InGaZnO4 (amorphous, quench rate = 3 K/ps), Zn atom (bonded to 4 O; 3.90 Å from the defect) at an O vacancy (charge 0; the missing O was bonded to 1 In, 1 Ga and 2 Zn; nearest metals In at 1.5 Å, Ga at 1.8 Å, Zn at 2.2 Å, Zn at 2.7 Å and Ga at 3.5 Å) by HSE06 on r2SCAN geometries (remark: such values missed their lab check; a learned potential made the glass; includes a lasting rearrangement of the glass) -> C_Q(⁶⁷Zn) 21.8 MHz